Computed values

* rhombohedral Hf2CBi2 (R-3m, #166): r2SCAN+rVV10 theoretical SOC-corrected band gap 0.00 eV
* hexagonal NbInS2 (P6_3/mmc, #194): HSE theoretical SOC-corrected band gap 0.00 eV
* Hf3Fe2In3 (P-62m): r²SCAN theoretical SOC-corrected band gap 0.00 eV
* tetragonal Sn2InBiTe4 (I-4m2, #119): HSE theoretical SOC-corrected band gap 0.00 eV